Calculated properties

According to CCSD(T)//ωB97X-D3(BJ), the gas-phase protolysis MoO2Br2 + CH3SH → MoO2(CH3S)Br + HBr (remark: the same calculation in ωB97M-V missed its lab check on transition metals' reaction enthalpies) has an enthalpy change of the reaction at 298 K of 23.9 kJ mol⁻¹.